DFT results

Task: estimate the optB88-vdW//r²SCAN+rVV10 result for the reaction PhPO3H2 → C6H6O3P* + H* (by O-H scission; PhPO3H2 = phenylphosphonic acid) on amorphous Al2O3 with 7.2 OH per nm² (1.11 nm² cell) (remark: r2SCAN+rVV10 missed its lab check on barriers; a lower path may exist; one patch of a glass that a learned potential made; other bonds change too; the slab has a lower form).
Answer: ΔE‡ relative to the separated reactants -1.61 eV

Q: What does r²SCAN+rVV10 give for the reaction Ru(dmbd)(CO)3 → Ru(dmbd)(CO)2* + CO* (Ru(dmbd)(CO)3 = tricarbonyl(2,3-dimethylbutadiene)ruthenium) at a full inhibitor layer of butanethiol (bound by BuSH → C4H9S* + ½ H2; 5.7 per nm²) on bare (0001) face of ruthenium (1.57 nm² surface unit cell) (remark: not checked against measurements; other bonds change too; the inhibitors move aside, over an unknown barrier; the top may be a constrained point on the way into the layer)?
A: The ΔE‡ relative to the separated reactants is 3.16 eV.

Task: estimate the r²SCAN+rVV10 result for the reaction N-H* + Ru(EtCp)2 → N-Ru(EtCp)* + EtCpH (Ru(EtCp)2 = bis(ethylcyclopentadienyl)ruthenium) at a full inhibitor layer of HCOOH (bound by HCOOH + NH2* → CHO2* + NH3; 4.3 per nm²), less one molecule per cell, on amorphous Si3N4 with 4.3 NH2 and 4.3 NH per nm² (1.16 nm² cell) (remark: not checked against measurements; an unconfirmed saddle; its edge-sharing tetrahedra may be unusually reactive; one patch of a glass that a learned potential made; the slab has a lower form).
Answer: ΔE‡ relative to the separated reactants 1.94 eV and change in transition-state energy on inhibition, inhibited minus uninhibited, most favourable site on each surface 0.33 eV

Q: What does r²SCAN+rVV10 give for the reaction HfCp(NMe2)3 → Hf(C5H5)(NMe2)2* + NMe2* (HfCp(NMe2)3 = (cyclopentadienyl)tris(dimethylamido)hafnium) at a full inhibitor layer of ethanol (bound by EtOH → C2H5O* + ½ H2; 4.7 per nm²), less one molecule per cell, on bare (111) face of copper (1.48 nm² surface unit cell) (remark: not checked against measurements; an unconfirmed saddle; includes a rearrangement of the surface; the inhibitors move aside, over an unknown barrier)?
A: The ΔE‡ relative to the separated reactants is -0.45 eV, the Ea from the adsorbed state is 0.43 eV and the change in transition-state energy on inhibition, inhibited minus uninhibited, most favourable site on each surface is 0.33 eV.

Q: What does optB88-vdW//r²SCAN+rVV10 give for the reaction [C2H3O2]* + HfCl4 → Cl* + [C2H3O2]HfCl3* at a full inhibitor layer of acetic acid (bound by AcOH + OH* → C2H3O2* + H2O; 4.1 per nm²) on amorphous MoO3 with 4.1 OH per nm² (a model of molybdenum's native oxide) (1.46 nm² cell) (remark: not checked against measurements; a lower path may exist; a structure isn't fully relaxed; from a constrained structure, not a true saddle; one patch of a glass that a learned potential made; other bonds change too; the reference layer relaxed to a lower form)?
A: The ΔE‡ relative to the separated reactants is -0.43 eV and the Ea from the adsorbed state is 0.82 eV.

Task: estimate the rev-vdW-DF2//r²SCAN+rVV10 result for the reaction [C6H4N3]* + Ru(EtCp)2 → EtCp* + [C6H4N3]Ru(EtCp)* (Ru(EtCp)2 = bis(ethylcyclopentadienyl)ruthenium) at a full inhibitor layer of benzotriazole (bound by benzotriazole → C6H4N3* + ½ H2; 5.0 per nm²), less one molecule per cell, on bare TiN(100) (1.78 nm² cell) (remark: not checked against measurements; from a constrained structure, not a true saddle).
Answer: ΔE‡ relative to the separated reactants 9.00 eV and Ea from the adsorbed state 9.57 eV

Task: estimate the r²SCAN+rVV10 result for the reaction Si-C + H2O → Si-OH + H-C of one molecule with one Si-C bond in amorphous SiOCN with 11% H (modelled as Si40O40N18C10H14) (at one 1.88 Å bond picked as typical, with the attacked Si bonded to 2 O, 1 N and 1 C, and the leaving C to 2 H and 2 Si at angles of 106°, 106° and 129° to the bond) (remark: barely checked against measurements; the glass is a bond-switching model; probably about 0.2 eV too low, to judge by coupled cluster on molecules).
Answer: saddle-point energy (isolated molecule + pristine glass taken as zero) 1.65 eV and barrier to reaction from the molecule's energetically most favourable state beside the bond 2.07 eV

Task: estimate the r²SCAN+rVV10 result for the reaction Si-CH3 + NH3 → Si-NH2 + CH4 of one molecule with one Si-CH3 bond in Si30C10O55H30 supercell representing OSG (SiCOH) with 1 terminal methyl per 3 Si (lowest located in a site search for this bond type) (remark: barely checked against measurements; the glass is a bond-switching model; probably about 0.2 eV too low, to judge by coupled cluster on molecules).
Answer: saddle-point energy (isolated molecule + pristine glass taken as zero) 1.83 eV

Task: estimate the PBE0-D3(BJ) on r²SCAN+rVV10 geometries result for the reaction Al-N + H2 → Al-H + H-N of one molecule with one Al-N bond in amorphous-phase AlN (local geometry of one site picked for a low-energy final state: 1.79 Å bond from the attacked Al (4 N ligands) to the leaving N (bound to 3 Al, angles to the bond 107° and 136°)) (remark: barely checked against measurements; a learned potential made the glass; probably about 0.2 eV too low, to judge by coupled cluster on molecules; the search is unsure in glasses with a metal; the attacked bond doesn't fully break).
Answer: saddle-point energy (isolated molecule + pristine glass taken as zero) 1.53 eV and barrier to reaction from the molecule's energetically most favourable state beside the bond 0.52 eV

Task: estimate the r²SCAN on r²SCAN+rVV10 geometries result for the reaction Si-O + H2 → Si-H + H-O of one molecule with one Si-O bond in Si27C18O45H54 supercell representing low-k OSG (SiCOH) with 2 terminal methyls per 3 Si (for one representative 1.64 Å Si–O bond, attacked Si coordinated by 3 O and 1 C, leaving O by 2 Si, Si–O–Si angle 134°) (remark: barely checked against measurements; the glass is a bond-switching model; probably about 0.2 eV too low, to judge by coupled cluster on molecules).
Answer: saddle-point energy (isolated molecule + pristine glass taken as zero) 2.82 eV and barrier to reaction from the molecule's energetically most favourable state beside the bond 2.83 eV

Task: estimate the optB88-vdW//r²SCAN+rVV10 result for the reaction HfCl4 → HfCl3* + Cl* at a full inhibitor layer of butylphosphonic acid (bound by BuPO3H2 → PC4H10O3* + H*; 3.8 per nm²), less one molecule per cell, on pristine C54-TiSi2(001) (1.57 nm² surface unit cell) (remark: not checked against measurements; an unconfirmed saddle; other bonds change too; the slab has a lower form).
Answer: ΔE‡ relative to the separated reactants -1.58 eV, Ea from the adsorbed state 0.43 eV and change in transition-state energy on inhibition, inhibited minus uninhibited, most favourable site on each surface 1.64 eV

Task: estimate the r²SCAN+rVV10 result for the reaction Si-O + NH3 → Si-NH2 + H-O of one molecule with one Si-O bond in OSG (SiCOH) with a Si-CH2-Si to Si-O-Si ratio of 1:3 (Si32C16O48H32 cell) (lowest located in a site search for this bond type) (remark: barely checked against measurements; the glass is a bond-switching model; probably about 0.2 eV too low, to judge by coupled cluster on molecules).
Answer: saddle-point energy (isolated molecule + pristine glass taken as zero) 1.08 eV

Task: estimate the rev-vdW-DF2//r²SCAN+rVV10 result for the reaction O-H* + Ru(acac)3 → O-Ru(acac)2* + Hacac (Ru(acac)3 = tris(acetylacetonato)ruthenium) at a full inhibitor layer of acetic acid (bound by AcOH + OH* → C2H3O2* + H2O; 3.4 per nm²) on a-SiO2 (4.1 OH/nm²) (1.45 nm² surface unit cell) (remark: not checked against measurements; an unconfirmed saddle; one patch of a glass that a learned potential made; the slab has a lower form).
Answer: ΔE‡ relative to the separated reactants 1.38 eV

Q: What does r²SCAN+rVV10 give for the reaction [C6H6N]* + MoCl5 → Cl* + [C6H6N]MoCl4 at a full inhibitor layer of aniline (bound by aniline → C6H6N* + ½ H2; 4.3 per nm²) on bare NiAl(110) (0.92 nm² cell) (remark: not checked against measurements; a lower path may exist; from a constrained structure, not a true saddle; the top may be a constrained point on the way into the layer)?
A: The ΔE‡ relative to the separated reactants is 0.89 eV.

Task: estimate the rev-vdW-DF2 on r²SCAN+rVV10 geometries result for the reaction Si-O + HCl → Si-Cl + H-O of one molecule with one Si-O bond in phosphosilicate glass (PSG) with P:Si = 1:8 (Si32P4O74 model) (attack at the Si of one SiO4 unit, 1.63 Å bond taken as typical, leaving O shared by 2 Si with a bridging angle of 156°) (remark: barely checked against measurements; the glass is a bond-switching model; probably about 0.2 eV too low, to judge by coupled cluster on molecules; the highest of 3 saddles; a higher saddle may lie on the way).
Answer: saddle-point energy (isolated molecule + pristine glass taken as zero) 1.70 eV and barrier to reaction from the molecule's energetically most favourable state beside the bond 2.14 eV

Task: estimate the HSE06-D3(BJ)//r²SCAN+rVV10 result for the reaction [C6H5S]* + HfCl4 → Cl* + [C6H5S]HfCl3 at a full inhibitor layer of benzenethiol (bound by PhSH + OH* → C6H5S* + H2O; 4.2 per nm²) on a-HfO2 (6.7 OH/nm²) (1.19 nm² surface unit cell) (remark: not checked against measurements; one patch of a glass that a learned potential made; other bonds change too).
Answer: ΔE‡ relative to the separated reactants -0.14 eV, Ea from the adsorbed state 0.62 eV and energy of the separated products relative to the separated reactants 0.28 eV

Task: estimate the r²SCAN+rVV10 result for the reaction MoCl5 → MoCl4* + Cl* at a full inhibitor layer of aniline (bound by aniline → C6H6N* + H*; 2.7 per nm²) on unpassivated (010)-oriented NiSi (Pnma axes, with b the smallest lattice constant) (1.13 nm² surface unit cell) (remark: not checked against measurements; an unconfirmed saddle; the slab has a lower form).
Answer: ΔE‡ relative to the separated reactants -2.30 eV and Ea from the adsorbed state 0.36 eV

Task: estimate the rev-vdW-DF2//r²SCAN+rVV10 result for the reaction Ru(tmm)(CO)3 → Ru(tmm)(CO)2* + CO* (Ru(tmm)(CO)3 = tricarbonyl(trimethylenemethane)ruthenium) at a full inhibitor layer of bis(dimethylamino)dimethylsilane (bound by SiMe2(NMe2)2 → SiC6H17N2* + ½ H2; 0.7 per nm²) on bare (0001) face of cobalt (1.47 nm² surface unit cell) (remark: not checked against measurements; from a constrained structure, not a true saddle).
Answer: ΔE‡ relative to the separated reactants -2.22 eV and change in transition-state energy on inhibition, inhibited minus uninhibited, most favourable site on each surface 0.18 eV

Task: estimate the rev-vdW-DF2//r²SCAN+rVV10 result for the reaction O-H* + HfCpCl3 → O-Hf(C5H5)Cl2* + HCl (HfCpCl3 = trichloro(cyclopentadienyl)hafnium) on model native oxide of Cu: Cu2O(100), bridging OH coverage 5.6 per nm² (1.43 nm² surface unit cell) (remark: r2SCAN+rVV10 missed its lab check on barriers).
Answer: ΔE‡ relative to the separated reactants -0.41 eV

Q: What does optB88-vdW//r²SCAN+rVV10 give for the reaction MoCp2H2 → MoH(C5H5)2* + H* (MoCp2H2 = bis(cyclopentadienyl)dihydridomolybdenum) at a full inhibitor layer of bis(dimethylamino)dimethylsilane (bound by SiMe2(NMe2)2 → SiC4H12N* + C2H6N*; 1.3 per nm²), less one molecule per cell, on bare (110) face of tungsten (1.48 nm² surface unit cell) (remark: not checked against measurements)?
A: The ΔE‡ relative to the separated reactants is -3.46 eV, the Ea from the adsorbed state is 0.41 eV, the change in transition-state energy on inhibition, inhibited minus uninhibited, most favourable site on each surface is 0.81 eV and the ΔE, separated reactants → adsorbed products is -3.77 eV.

Task: estimate the PBE0-D3(BJ) on r²SCAN+rVV10 geometries result for the reaction Si-N + NH3 → Si-NH2 + H-N of one molecule with one Si-N bond in amorphous silicon nitride with excess silicon and 13 at.% incorporated H (SiN:H, simulated as Si52N56H16) (a single 1.71 Å bond taken as typical, Si under attack has 1 Si–H and 3 Si–N bonds, leaving N bridges 3 Si with angles of 115° and 118° to the attacked bond) (remark: barely checked against measurements; the glass is a bond-switching model; probably about 0.2 eV too low, to judge by coupled cluster on molecules; the attacked bond doesn't fully break; includes a lasting rearrangement of the glass).
Answer: saddle-point energy (isolated molecule + pristine glass taken as zero) 2.88 eV

Task: estimate the r²SCAN+rVV10 result for the reaction [C2H5O]* + Ru(tmm)(CO)3 → [C2H5O]Ru(tmm)(CO)2* + CO (Ru(tmm)(CO)3 = tricarbonyl(trimethylenemethane)ruthenium) at a full inhibitor layer of ethanol (bound by EtOH + OH* → C2H5O* + H2O; 4.7 per nm²) on a-Ta2O5 (4.7 OH/nm²) (1.27 nm² surface unit cell) (remark: not checked against measurements; from a constrained structure, not a true saddle; one patch of a glass that a learned potential made; the slab has a lower form; the true top may be higher).
Answer: ΔE‡ relative to the separated reactants 1.58 eV and Ea from the adsorbed state 2.10 eV

Q: What does rev-vdW-DF2//r²SCAN+rVV10 give for the reaction O-H* + Ru(EtCp)2 → O-Ru(EtCp)* + EtCpH (Ru(EtCp)2 = bis(ethylcyclopentadienyl)ruthenium) at a full inhibitor layer of acetylacetone (enol) (bound by Hacac + OH* → C5H7O2* + H2O; 2.0 per nm²) on a-TiO2 (4.1 OH/nm²) (1.46 nm² surface unit cell) (remark: not checked against measurements; from a constrained structure, not a true saddle; one patch of a glass that a learned potential made)?
A: The ΔE‡ relative to the separated reactants is 1.96 eV, the Ea from the adsorbed state is 2.92 eV and the change in transition-state energy on inhibition, inhibited minus uninhibited, most favourable site on each surface is 1.51 eV.

Q: What does PBE0-D3(BJ) on r²SCAN+rVV10 geometries give for the reaction Si-OH + NH3 → Si-NH2 + H2O of one molecule with one Si-OH bond in Si36O75H6 model of amorphous SiO2 with a 1:6 OH-to-Si ratio (local environment of one typical 1.61 Å bond: 4 O around the attacked Si, 1 H and 1 Si on the leaving O, whose remaining bond makes 123° with that bond) (remark: barely checked against measurements; the glass is a bond-switching model; probably about 0.2 eV too low, to judge by coupled cluster on molecules)?
A: The saddle-point energy (isolated molecule + pristine glass taken as zero) is 1.21 eV and the barrier to reaction from the molecule's energetically most favourable state beside the bond is 1.73 eV.